HfTa4W5 (P4/mmm)
functional: LAK
remark: doubtful: it includes the strain energy of another functional's geometry
E<sub>f</sub>: 0.02 eV/atom

orthorhombic Hf<sub>4</sub>C<sub>3</sub>Se (#65)
functional: MACE-MPA-0 (machine-learned potential)
E<sub>f</sub>: -0.97 eV/atom

hexagonal RbIrS<sub>2</sub> (#194)
functional: r2SCAN
E<sub>f</sub>: -0.86 eV/atom

Nb2Te9 (C2/c)
functional: SCAN+rVV10
remark: doubtful: it includes the strain energy of another functional's geometry
E<sub>f</sub>: -0.29 eV/atom